Computed values

- Ag2S [Fm-3m]: PET-OMat-S (machine-learned potential) (remark: without LO-TO splitting) highest zone-center phonon 66 cm⁻¹